Computed values

Q: What does r2SCAN+SOC give for Cd2Zn4S3Te2Se (Cm) (remark: doubtful: it includes the strain energy of another functional's geometry)?
A: The mixing energy relative to Cd₂Zn₄S₃Te₃ and Cd₂Zn₄S₃Se₃ in the Cm structure is 24.82 meV per atom.